MoRh4 [I4/mmm] by HSE06 => calculated bandgap 0.0 eV
cubic magnesium rhodium antimonide (MgRhSb) [F-43m], Sn on the Mg site, 1/8 substitution by r2SCAN+D3(BJ) => energy of substitution 0.3 eV